Simulation summary

When α-SnO (space group P4/nmm) (started as Cmce (form 2)) is calculated with MACE-MPA-0 (machine-learned potential) (remark: doubtful: it includes the strain energy of another functional's geometry), the ΔE relative to Cmce (form 1) is -109.0 meV/atom.